With HSE06, we obtain for AuCaGe (P-6m2) (in the unit cell of BaAuGe) a theoretical band gap of 0.0 eV.

Calculations on BiHfZr (I4/mmm) with HSE06 yield a theoretical band gap of 0.0 eV.